With DD-RSH-CAM, we obtain for rhenium incorporated on the germanium sublattice (ReGe) in ordered GeSe0.75S0.25 (P-1, triclinic) (ordered alloy, Wyckoff position 2i with 1 S and 2 Se neighbors at an average distance of 2.53 Å) a minimum Re–S interatomic distance in charge state +1 of 2.37 angstrom, a magnitude of the Re displacement from its lattice site for defect charge +1 of 0.85 angstrom, a minimum Re–S interatomic distance in charge state 0 of 2.39 angstrom, a magnitude of the Re displacement from its lattice site for defect charge 0 of 0.93 angstrom, a minimum Re–S interatomic distance in charge state -1 of 2.45 angstrom and a magnitude of the Re displacement from its lattice site for defect charge -1 of 0.92 angstrom. Calculations on rhenium incorporated on the cadmium sublattice (ReCd) in wurtzite CdS with hybrid DFT (HSE06) yield a minimum Re–S interatomic distance in charge state +3 of 2.23 angstrom, a magnitude of the Re displacement from its lattice site for defect charge +3 of 0.02 angstrom, a minimum Re–S interatomic distance in charge state +2 of 2.25 angstrom, a magnitude of the Re displacement from its lattice site for defect charge +2 of 0.03 angstrom, a minimum Re–S interatomic distance in charge state 0 of 2.46 angstrom and a magnitude of the Re displacement from its lattice site for defect charge 0 of 0.04 angstrom.